Calculated properties

- Ga-site vacancy close to the interface of SiO2 on the polar Al0.25Ga0.75N faces, depth 5.8 Å into Al0.25Ga0.75N from interface 1 (metal-face Al0.25Ga0.75N(0001)/SiO2 interface), bonded to 4 N: HISS (remark: one site in one model; a metastable level in HSE06; the defect moves or rebonds away from this site; not converged with the cell's size; a broken-symmetry spin state; the same calculation in HSE06 missed its lab check) transition level above valence band of Al0.25Ga0.75N (+2/+1) 1.26 eV
- interstitial H near the interface of Al2O3 on Al0.25Ga0.75N(0001), 4.6 Å into the amorphous Al2O3 from interface 2, the N face, (000-1), of Al0.25Ga0.75N against Al2O3, bonded to 1 O at charge +1, bonded to 1 Al at charge -1: DFT-HSE06 (remark: one site in one model; one charge is only metastable; its depth differs with its charge; this method missed its lab check) transition level above valence band of Al0.25Ga0.75N (+1/0) 4.93 eV, transition level below conduction band of Al0.25Ga0.75N (+1/0) -1.22 eV, transition level above valence band of amorphous Al2O3 (+1/0) 5.59 eV, transition level below conduction band of amorphous Al2O3 (+1/0) -0.15 eV
- substitutional Al on the Si site near the interface of Si3N4 on the polar faces of Al0.25Ga0.75N, within amorphous Si3N4, 2.6 Å from interface 1 (Al0.25Ga0.75N (0001), metal face, against Si3N4), 4 N neighbours at the site: DFT-r2SCAN (remark: one site in one model; one charge is only metastable; the glass itself may hold the carrier; the defect moves or rebonds away from this site; the same calculation in HSE06 missed its lab check) transition level above valence band of Al0.25Ga0.75N (0/-1) 0.47 eV